Calculated properties

[rVV10] VMo2NbSe8 (space group P-6m2), P substituting for Se (site 4 of 4), 1 in 24: largest spin moment on one atom = 0.936 μB
[HSEsol] MnSb4Se7 (space group C2/m, No. 12) (remark: not the ground state): largest spin moment on one atom = 4.523 μB